Calculated properties

Calculations on the gas-phase ion-pair formation e⁻ + SiF4(thf) → SiF3(thf)⁺ + F⁻ + e⁻ (thf: tetrahydrofuran) with ωB97M-V//ωB97X-D3(BJ) (remark: not checked against measurements) yield a thermochemical threshold Eth(0 K) of 8.45 eV.

Calculations on the reaction N-H* + Hf(NMe2)4 → N-Hf(NMe2)3* + HNMe2 (Hf(NMe2)4 = tetrakis(dimethylamido)hafnium) at a full inhibitor layer of methanesulfonic acid (bound by MeSO3H + NH2* → CH3SO3* + NH3; 3.4 per nm²) on amorphous Si3N4 with 4.3 NH2 and 4.3 NH per nm² (1.16 nm² cell) with r2SCAN+rVV10 (remark: one patch of a glass that a learned potential made; the slab has a lower form) yield a qB(reacting H, TS) from Bader charge analysis of 0.42 e and a qB(reacting Hf, TS) from Bader charge analysis of 2.51 e.

With B2GP-PLYP-D3(BJ)//ωB97X-D3(BJ), we obtain for gaseous C6H5I (name: iodobenzene) (remark: not checked against measurements) an adiabatic electron affinity of 0.36 eV and a vertical detachment energy (VDE) of the anion of 1.92 eV.

Calculations on (cyclopentadienyl)tris(dimethylamido)hafnium adsorbed on a full inhibitor layer of benzotriazole (bound by benzotriazole → C6H5N3*; 1.9 per nm²), less one molecule per cell, on bare Ru(0001) (1.57 nm² cell, gas at 10 Pa) with transition-state theory on optB88-vdW//r2SCAN+rVV10 (remark: not checked against measurements; with estimated vibrations) yield a log10 of the equilibrium fractional coverage of the molecular (non-dissociated) precursor state at 250 °C, ignoring its reactions of -6.2.

Calculations on the polar Pca2₁ phase of Hf0.5Zr0.5O2 with 6.25 cat.% Mg and compensating vacancies on 3.12% of O sites (one Hf15Zr15Mg2O62 quasi-random supercell as a single-domain (001) film, equibiaxial strain of -2%, Voigt axes set with 1 on the long axis and 3 on the polarization vector counted from the fluorite structure) with DFT (PBEsol) (remark: not checked against measurements) yield a d33,f (clamped film, out-of-plane) of 0.39 pm/V.

Calculations on a Mg atom (bonded to 6 C, and to O and Ir of the surface) of intact adsorbed MgCp2 on Ir(111)-(2×2)-O (θ = 1/4, fcc sites) (surface coverage 0.98 nm⁻²) with r2SCAN+rVV10 (remark: partly dissociated, with a bond stretched by over 18%) yield a d_min(Mg–C) of 2.39 Å, a longest Mg-C bond distance of 2.50 Å, a bond length between adsorbate Mg and surface O of 1.99 Å, a bond length between adsorbate Mg and surface Ir of 2.64 Å and a z − z(top heavy atom of the adsorbate-free surface) of 1.3 Å.

Calculations on Cu_Hf defect in a free-standing 1T-HfS2 monolayer with r2SCAN+rVV10 (remark: a lower bound, as the guest's own compounds aren't counted; not checked against measurements) yield a formation energy of the neutral defect under Hf-rich conditions, with μ_Cu referenced to fcc Cu of 7.06 eV and a formation energy of the neutral defect under S-rich conditions, with μ_Cu referenced to fcc Cu of 1.86 eV.

With HISS + transition-state theory with a kT/h prefactor, we obtain for a near-interface V_O at Si(001)/SiO2, interface model 2 (1.4 Å into the amorphous SiO2 from interface 1, total charge 0, reaction: Si-Si + H2O → Si-OH + H-Si) (remark: one path at one site in one model; not checked against measurements) a log10(k_reverse [s⁻¹]) at 125 °C, incl. ZPE of -18.6 and a log10(k_reverse [s⁻¹]) at 400 °C, incl. ZPE of -5.5.

With HSE06-D3(BJ)//r2SCAN+rVV10, we obtain for the reaction O-H* + O-Hf(NEtMe)3* → (O)2Hf(NEtMe)2* + HNEtMe (later ligand exchange; following O-H* + Hf(NEtMe)4 → O-Hf(NEtMe)3* + HNEtMe; the grafted Hf is bonded to one O of the surface) on OH-terminated amorphous SiO2 (4.1 OH/nm²) (1.45 nm² surface cell) (remark: r2SCAN+rVV10 missed its lab check on barriers; may be largely strain; one patch of a glass that a learned potential made) a forward activation energy of 0.15 eV, a reverse barrier from the adsorbed products of 0.79 eV and an overall activation energy, largest rise from any state to a later one, with desorption included of 0.53 eV.

With optB88-vdW//rev-vdW-DF2, we obtain for the reaction CH3NH* → CH2NH* + H* on Ni/Si-terminated NiSi(111) (remark: not checked against measurements) a reaction energy with each species adsorbed separately of -0.40 eV.

With binary-encounter-Bethe (BEB) theory on Hartree-Fock orbitals with an ωB97M-V threshold, we obtain for gaseous SiCl2Br2 (name: dibromodichlorosilane) (remark: not checked against measurements) a Maxwellian electron-impact ionization rate coefficient at Te = 2 eV of 2.5e-16 m³/s, a Maxwellian electron-impact ionization rate coefficient at Te = 3 eV of 2.6e-15 m³/s, a Maxwellian electron-impact ionization rate coefficient at Te = 5 eV of 2e-14 m³/s and a Maxwellian electron-impact ionization rate coefficient at Te = 10 eV of 1.1e-13 m³/s.

Calculations on interstitial Ru diffusion in diamond-cubic Ge (path: the lowest for long-range travel, charge 0) with DD-r2SCAN (remark: the same calculation in r2SCAN missed its lab check) yield an activation volume for migration (positive when the barrier increases with pressure) of 7.6 Å³, a dE_m/dε for in-plane biaxial strain, (001) plane (ε > 0 in tension, min. over orientations) of -69 meV/%, a highest slope of migration energy vs. tensile biaxial strain in the (001) plane among hop orientations of -24 meV/%, a (∂Em/∂ε)_min over orientations, uniaxial stress along [110], tension positive of -47 meV/% and a largest (most positive) strain coefficient of the migration energy among orientations, under uniaxial tension along [110] of -4 meV/%.